| Compound | Symmetry | System | Method | Remark | ⁹¹Zr Fermi contact term A$_{iso}$ [MHz] |
|---|---|---|---|---|---|
| ordered Hf$_{0.5}$Zr$_{0.5}$O$_{2}$ | #7 | Sr-on-Hf substitution next to a W-on-Hf substitution, polar orthorhombic phase, Hf and Zr in alternate (001) planes, charge +1, spin 1/2, about C1 symmetry, nucleus: Zr with 7 O at 2.03 to 2.29 Å, 4.02 Å from the atom with the most spin | DD-PBE0 on HSE06 geometries | this charge is never the stable one; the isotropic part is numerically unsure by about 3 MHz; the isotropic part lacks core polarization | -16.3 |